{"compound": "IrVNbTi(110) surface", "space_group": "F-43m", "system": "6.5 Å thick", "method": "MACE-MPA-0 (machine-learned potential)", "surface energy σ [J m⁻²]": 2.3}
{"compound": "Au9Ga2Bi", "space_group": "P6/mmm", "system": "Si substituting for Ga, 1 in 6", "method": "HSE06", "substitution energy E_sub [eV]": 0.8}
{"compound": "MnGeSe4", "space_group": "P2/m", "system": "2D form, N = 2 layers", "method": "r2SCAN+rVV10", "total magnetic moment per atom [μ_B/atom]": 0.5}
{"compound": "SnNiCu2O4", "space_group": "P2/m", "method": "r2SCAN+rVV10", "largest on-site spin moment [μB]": 1.658}
{"compound": "Rb2TaF2Br4", "space_group": "C2/m", "system": "Cl substituting for Br (site 2 of 2), 1 in 16", "method": "r2SCAN", "a-axis lattice constant [Å]": 9.530, "cell parameter along the b axis [Å]": 10.52, "c [Å]": 7.011, "⟨dNN⟩ at the dopant site [Å]": 2.432, "change in cell volume per atom [%]": -0.706}
{"compound": "cherepanovite (RhAs)", "system": "(100)-oriented surface, 8.4 Å thick", "method": "TM", "D(E) averaged from about 0.2 eV below to about 0.2 eV above EF [states/eV per atom]": 0.628}
{"compound": "SnAg2BeSe4", "space_group": "I-42m", "method": "PBEsol", "a-axis lattice constant [Å]": 5.545, "c [Å]": 12.40, "density [g/cm^3]": 5.745, "average distance from each atom to its closest neighbor [Å]": 2.380, "mean separation ⟨d⟩ between silver and its 4 closest neighbors [Å]": 2.594}
{"compound": "Ga2AlMn6B6", "space_group": "C2/m", "method": "r2SCAN", "remark": "doubtful: it includes the strain energy of another functional's geometry", "formation energy from the elements [eV/atom]": -0.2}
{"compound": "Cd2Mg2STe3", "space_group": "C2", "system": "As atom occupying a Te lattice site (site 2 of 2), 1-in-12 replacement", "method": "HSE06", "a-axis lattice constant [Å]": 13.96, "cell parameter along the b axis [Å]": 6.337, "c [Å]": 6.343, "mean distance between the dopant and its 4 nearest neighbours [Å]": 2.685, "change in cell volume per atom [%]": -1.151}
{"compound": "Ni2PdB(001) surface", "space_group": "Cmcm", "system": "13.3 Å thick", "method": "optB88-vdW", "theoretical band gap [eV]": 0.0}
{"compound": "GaTi2Ge3(110) surface", "space_group": "Amm2", "system": "7.7 Å thick", "method": "OFR2", "D(E) averaged from about 0.2 eV below to about 0.2 eV above EF [states/eV per atom]": 0.530}
{"compound": "TiHf5N6", "space_group": "P2/m", "system": "neutral Hf vacancy (site 3 of 3), 24-atom host supercell", "method": "r2SCAN", "average outward displacement of the defect's nearest neighbors [Å]": 0.089, "maximum host-atom displacement [Å]": 0.094}
{"compound": "PdZn3", "space_group": "C2/m", "method": "WC", "D(E) averaged from about 0.4 eV below to about 0.4 eV above EF [states/eV per atom]": 0.281}
{"compound": "Mn2Fe2Co", "space_group": "Fmmm", "system": "(010) surface, 3.9 Å film", "method": "r2SCAN", "remark": "doubtful", "surface energy σ [J m⁻²]": 2.0}
{"compound": "AlGa3N2As2(010) surface", "space_group": "Cm", "system": "7.1 Å thick", "method": "r2SCAN", "theoretical band gap [eV]": 1.1}
{"compound": "Mo2TaCN2", "space_group": "P-6m2", "system": "neutral Mo vacancy, 24-atom host supercell", "method": "r2SCAN+SOC", "D(E) averaged from about 0.4 eV below to about 0.4 eV above EF [states/eV per atom]": 0.275}
{"compound": "NiV", "system": "(110)-oriented film, approx. thickness: 9 Å, orientation: {100} (parent cubic basis), substitution: Pd for outermost Ni", "method": "HSE06", "E_vac − EF [eV]": 4.6}
{"compound": "SiSn", "space_group": "Fmmm", "system": "neutral Si vacancy, 32-atom cell", "method": "HISS", "D(E) averaged from about 0.4 eV below to about 0.4 eV above EF [states/eV per atom]": 0.113}
{"compound": "Sc2AsSb", "space_group": "P4/mmm", "system": "(110) surface, 16.9 Å film", "method": "optB86b-vdW", "remark": "doubtful: it includes the strain energy of another functional's geometry", "surface energy σ [J m⁻²]": 0.7}
{"compound": "GaNiFeMn(110) surface", "space_group": "F-43m", "system": "4.0 Å thick", "method": "HISS", "D(E) averaged from about 0.2 eV below to about 0.2 eV above EF [states/eV per atom]": 0.227, "spin polarization P close to the Fermi level [%]": 65.30, "largest on-site spin moment [μB]": 4.365}
{"compound": "Sn5Cu4Au2Pd", "space_group": "P3m1", "system": "Li atom occupying a Cu lattice site (site 1 of 4), 1-in-12 replacement", "method": "r2SCAN+rVV10", "remark": "doubtful: it includes the strain energy of another functional's geometry", "substitution energy E_sub [eV]": -0.3}
{"compound": "InPd6Fe", "space_group": "P4/mmm", "system": "Mn atom occupying a Fe lattice site, 1-in-4 replacement", "method": "PBEsol", "D(E) averaged from about 0.4 eV below to about 0.4 eV above EF [states/eV per atom]": 0.777, "spin polarization P close to the Fermi level [%]": -7.69, "total magnetic moment per cell [μB]": 16.8, "largest on-site spin moment [μB]": 3.792}
{"compound": "brownmillerite Al2Ca2O5", "method": "N12", "remark": "doubtful", "mh* (harmonic average over directions) [m_0]": 1.347}
{"compound": "Cu7Ag", "space_group": "P2/m", "method": "optPBE-vdW", "D(E) averaged from about 0.4 eV below to about 0.4 eV above EF [states/eV per atom]": 0.287}